According to PET-OMat-S+D3(BJ) (machine-learned potential), Hf2ZrPtS8 (P-1) has an incompressibility of 46 GPa.